DFT results

Formula, Symmetry, Case, Theory, Remark, Result
PtSi, Pnma, boron substitutional on silicon, PBEsol + defect scattering theory, "not checked against measurements; the crystal distorts easily, so it may depend on the cell; may not be converged with the cell's size", "average residual resistivity per at.% over crystal directions, dilute limit 10.6 μΩ cm per at.%; dρ_0,a/dc (c → 0) 8.56 μΩ cm per at.%; residual resistivity increase per at.% of defects along [010], dilute limit 10.7 μΩ cm per at.%; specific residual resistivity along the c axis (dilute limit) 12.6 μΩ cm per at.%"
VSi₂, P6₂22, nitrogen displaced off-center from the vanadium lattice site, PBEsol + defect scattering theory, "not checked against measurements; only the initial slope, as a whole at.% may add far less; another form has nearly the same energy", "average residual resistivity per at.% over crystal directions, dilute limit 64.5 μΩ cm per at.%"
ZrSi₂, Cmcm, "cobalt substitutional on silicon, 4c Si position, closest atom Si at 2.60 Å", PBEsol + defect scattering theory, not checked against measurements; it's magnetic in only some functionals, "average residual resistivity per at.% over crystal directions, dilute limit 57.0 μΩ cm per at.%"
NbSi₂, P6₂22, hydrogen in an interstitial position, LAK + defect scattering theory, not checked against measurements, "average residual resistivity per at.% over crystal directions, dilute limit 3.13 μΩ cm per at.%"
CoSi₂, Fm3̄m, platinum substitutional on silicon, PBEsol + defect scattering theory, not checked against measurements, specific residual resistivity (dilute limit) 27.9 μΩ cm per at.%
Ag, Fm3̄m, nitrogen in an interstitial position, PBEsol + defect scattering theory, -, specific residual resistivity (dilute limit) 9.72 μΩ cm per at.%
Al₃Ta, I4/mmm, "oxygen in an interstitial position, Al3Ti-type structure", PBEsol + defect scattering theory, "not checked against measurements; only the initial slope, as a whole at.% may add far less; spin-orbit coupling would change it; another form has nearly the same energy", "average residual resistivity per at.% over crystal directions, dilute limit 16.6 μΩ cm per at.%"
OsAl, Pm3̄m, substitutional N (N_Al) in the off-centre configuration, RPBE + defect scattering theory, not checked against measurements; may not be converged with the cell's size; spin-orbit coupling would change it, specific residual resistivity (dilute limit) 5.68 μΩ cm per at.%
Ru, P6₃/mmc, carbon in an interstitial position, LAK + defect scattering theory, -, "average residual resistivity per at.% over crystal directions, dilute limit 3.46 μΩ cm per at.%"
WSi₂, I4/mmm, germanium substitutional on tungsten, PBEsol + defect scattering theory, "not checked against measurements; only the initial slope, as a whole at.% may add far less; may not be converged with the cell's size", "average residual resistivity per at.% over crystal directions, dilute limit 122 μΩ cm per at.%"
Mo₃Si, Pm3̄n, silicon vacancy defect, PBEsol + defect scattering theory, not checked against measurements, specific residual resistivity (dilute limit) 7.17 μΩ cm per at.%
CuAl2, I4/mcm, Cu vacancy, PBEsol + defect scattering theory, not checked against measurements, "average residual resistivity per at.% over crystal directions, dilute limit 2.18 μΩ cm per at.%"
ZrAl, Cmcm, aluminum antisite on the zirconium site, r²SCAN + defect scattering theory, not checked against measurements, "average residual resistivity per at.% over crystal directions, dilute limit 37.0 μΩ cm per at.%; dρ_0,a/dc (c → 0) 17.6 μΩ cm per at.%; residual resistivity increase per at.% of defects along [010], dilute limit 50.5 μΩ cm per at.%; specific residual resistivity along the c axis (dilute limit) 42.8 μΩ cm per at.%"
NiAl, Pm3̄m, tungsten substitutional on aluminum, RPBE + defect scattering theory, not checked against measurements, specific residual resistivity (dilute limit) 14.7 μΩ cm per at.%
Al₃Li, Pm3̄m, nitrogen in an interstitial position, RPBE + defect scattering theory, not checked against measurements, specific residual resistivity (dilute limit) 8.98 μΩ cm per at.%
AuAl₂, Fm3̄m, aluminum vacancy defect, r²SCAN + defect scattering theory, not checked against measurements; spin-orbit coupling would change it, specific residual resistivity (dilute limit) 10.4 μΩ cm per at.%
Al₃Sc, Pm3̄m, niobium substitutional on aluminum, LAK + defect scattering theory, not checked against measurements, specific residual resistivity (dilute limit) 25.5 μΩ cm per at.%
Rh, Fm-3m, Si on Rh's site, PBEsol + defect scattering theory, -, specific residual resistivity (dilute limit) 3.38 μΩ cm per at.%
Au, Fm3̄m, substitutional phosphorus, LAK + defect scattering theory, -, specific residual resistivity (dilute limit) 9.82 μΩ cm per at.%
Ni₂Al₃, P3̄m1, aluminum interstitial, PBEsol + defect scattering theory, not checked against measurements, "average residual resistivity per at.% over crystal directions, dilute limit 4.23 μΩ cm per at.%"
NiSi, Pnma, Ge on Si's site, LAK + defect scattering theory, not checked against measurements, "average residual resistivity per at.% over crystal directions, dilute limit 0.278 μΩ cm per at.%"
Ir, Fm3̄m, substitutional argon, RPBE + defect scattering theory, -, specific residual resistivity (dilute limit) 5.26 μΩ cm per at.%
RuSi, Pm3̄m, substitutional B (B_Si) in the off-centre configuration, RPBE + defect scattering theory, not checked against measurements, specific residual resistivity (dilute limit) 2.36 μΩ cm per at.%